{"formula": "alpha-quartz GeO2", "sg": "P3121", "case": "F on O's site next to F on O's site, charge +1, spin 1/2, about C1 symmetry, nucleus: F with 1 Ge at 1.79 Å, part of the defect, 2.18 Å from the atom with the most spin", "xc": "r2SCAN on HSE06 geometries", "remark": "this charge is never the stable one", "Voronoi spin population of the atom [electrons]": 0.102}
{"formula": "titanium aluminide", "sg": "#123", "case": "CuAu-type (L1₀), relaxed shear in the (001)[100] slip system", "xc": "r2SCAN", "remark": "run without spin, though a magnetic state lies lower at the highest stress", "length of the most stretched Ti–Al bond at 0% shear strain [angstrom]": 2.842, "length of the most stretched Ti–Al bond at 1.4% shear strain [angstrom]": 2.862, "length of the most stretched Ti–Al bond at 3.5% shear strain [angstrom]": 2.895, "length of the most stretched Ti–Al bond at 7% shear strain [angstrom]": 2.956, "length of the most stretched Ti–Al bond at 10.5% shear strain [angstrom]": 3.025, "length of the most stretched Ti–Al bond at 14% shear strain [angstrom]": 3.102}
{"formula": "the reaction cyclo[C(CH3)CH2CH2CH2CH]* → cyclo[C(CH3)CH2CH2CHCH]* + H* on Ir(100)", "xc": "optB88-vdW//rev-vdW-DF2", "remark": "not checked against measurements", "reaction energy at infinite separation of the adsorbed species [eV]": -0.41}
{"formula": "Co(iPr-amd)2 adsorbed on Si-terminated CoSi2(111) precovered with 2.0 N(CH3)2 per nm²", "case": "1.49 nm² cell, iPr-amd: N,N'-diisopropylacetamidinate", "xc": "rev-vdW-DF2", "remark": "this method missed its lab check on clean surfaces; it binds differently on the clean surface", "change in adsorbate binding energy from the clean surface (positive = weakened, negative = strengthened) [eV]": 1.27}
{"formula": "amorphous InGaZnO_x (In/Ga/Zn molar ratio 2/3/1)", "case": "O atom (bonded to 1 In and 2 Ga; 3.96 Å from the defect) at an O vacancy holding one H (charge -1; as H on metal; the missing O was bonded to 2 In and 2 Ga; nearest metals In at 1.6 Å, In at 2.1 Å, Ga at 2.2 Å, Ga at 2.3 Å and Zn at 3.4 Å)", "xc": "r2SCAN", "remark": "not checked against measurements; a learned potential made the glass; metals trap two of the electrons, and in HSE06 such forms are almost never as stable as charge +1; without the cell's charged background, about 0.2 eV higher per unit of positive charge; with the core hole its sign may differ", "ΔEB(O 1s, initial state) with respect to the pristine-film O average [eV]": -0.04, "O 1s binding energy shift without final-state effects, relative to the same atom in the absence of the defect [eV]": -0.10}
{"formula": "monoclinic hafnia", "case": "Zr(Hf)–N(O) pair, charge 0, spin 1/2, on the O site with 3 Hf at a mean 2.08 Å, about C1 symmetry, nucleus: O with 3 Hf at 2.05 to 2.13 Å, 2.79 Å from the atom with the most spin", "xc": "r2SCAN on HSE06 geometries", "remark": "this charge is never the stable one; the sign means little, as η is near 1", "¹⁷O quadrupole coupling constant [MHz]": -0.45}
{"formula": "GaAs", "sg": "F-43m", "case": "interstitial H at the As core of the Frank partial of vacancy type, Burgers vector 1/3⟨111⟩, line along ⟨110⟩, fault plane (111), lowest core structure found, one defect per 16.0 Å of line", "xc": "HSE06 on r2SCAN geometries", "remark": "not checked against measurements", "most stable charge state at the dislocation core with the Fermi level at mid-gap [e]": 1, "equilibrium charge state q in the bulk for EF = E_VBM + Eg/2 [e]": 1, "+1/-1 charge-state transition energy in the bulk crystal, away from the dislocation, referenced to the bulk valence band edge [eV]": 0.92}
{"formula": "gas-phase dissociative ionization e⁻ + ScH(NEtMe)2 → Sc(NEtMe)2 + H⁺ + 2 e⁻", "xc": "B2GP-PLYP-D3(BJ)//ωB97X-D3(BJ)", "remark": "not checked against measurements", "minimum energy thermochemically required for the reaction at 0 K [eV]": 16.67}
{"formula": "TS3 for Si–N cleavage in Si(OH)₃-NHSi(OH)₃ (Si3N4 cluster model) by H₃PO₄ in water", "case": "3 further explicit waters, etchant at 1 mol/L, associative path; at this point: Si-N breaks and H transfer", "xc": "B3LYP-D4/C-PCM", "d(Si–N) for the bond to the leaving group [angstrom]": 2.046, "imaginary frequency magnitude [1/cm]": 427}
{"formula": "titanium monocarbide", "sg": "#225", "case": "vacancy-assisted Os migration, substitutional on the Ti site, paired with V_Ti", "xc": "r2SCAN", "remark": "not checked against measurements; a lower path may be missing; activation energies built on it missed their lab check", "barrier to long-range 3D migration [eV]": 6.23, "highest saddle-point energy for solute jumps, relative to the most stable solute–vacancy pair [eV]": 6.23}
{"formula": "amorphous Ga2O3", "case": "Ga atom (bonded to 5 O at 1.79 to 2.13 Å), defect-free, quenched sample 7", "xc": "r2SCAN with semicore states", "remark": "such values missed their lab check; a learned potential made the glass", "quadrupole interaction constant C_Q of the ⁷¹Ga nucleus [MHz]": -35.7}
{"formula": "H₂ adsorbed on the CH₃-precovered Al-terminated Al₃Ta(110) surface (8.6 CH₃/nm²)", "case": "simulation cell of 1.4 nm² in the surface plane", "xc": "rev-vdW-DF2", "remark": "the layer has a lower arrangement that the search missed", "q_ads (Bader) [e]": 0.00, "ΔΦ_ads [eV]": -0.01, "wavenumber of the stiffest harmonic adsorbate mode [1/cm]": 4279}
{"formula": "trimolybdenum silicide", "sg": "#223", "case": "Fe impurity, rich limits from the elemental reference phases or the onset of spontaneous vacancy formation, neglecting secondary compound phases", "xc": "PBEsol on r2SCAN geometries", "remark": "not checked against measurements", "Q_int (equilibrium, Mo-rich, from the most stable site) [eV]": 5.31, "Q_int (equilibrium, Si-rich, from the most stable site) [eV]": 5.20}
{"formula": "rutile stannic oxide", "sg": "#136", "case": "Ca(Sn) defect, most stable configuration of each charge state", "xc": "r2SCAN", "remark": "not checked against measurements", "relaxation volume of the defect with charge -2, electron chemical potential at the VBM [Å3]": 12.3, "relaxation volume at charge -2, Fermi level at the bottom of the conduction band [Å3]": -4.9, "sensitivity of the defect formation energy to biaxial tensile strain in the (001) plane, charge state -2, electron chemical potential at the VBM [meV/%]": -183, "slope of defect formation energy vs. tensile strain, uniaxial stress along [100], charge -2, Fermi level at the valence band edge [meV/%]": -37}
{"formula": "a-HfO₂/a-InGaZnO₄ stack", "case": "O atom (bonded to 2 Ga at 1.91 to 2.02 Å and 2 In at 2.17 to 2.48 Å; 4.4 Å from the defect's centre; 4.4 Å into the amorphous InGaZnO4 from the interface) at an O vacancy (charge +2; 0.9 Å into the amorphous InGaZnO4 from the interface) in a stack", "xc": "HSE06", "remark": "one small model of the interface; includes a wider rearrangement of the stack", "oxygen partial atomic charge (IAO scheme, ground state) [e]": -0.80}
{"formula": "lone Bi adatom on stepped Pd(111) at the B step (triangular microfacet)", "xc": "transition-state theory on RPBE with PBEsol's prefactor", "remark": "the same calculation in r2SCAN+rVV10 missed its lab check on barriers; the slab's magnetism may be an artefact; only a scale, as the barrier is under 3 kT", "per-path rate constant for adatom hopping on the terrace at 250 °C [s⁻¹]": 1.6e+11, "per-path rate constant for adatom hopping on the terrace at 400 °C [s⁻¹]": 2.6e+11}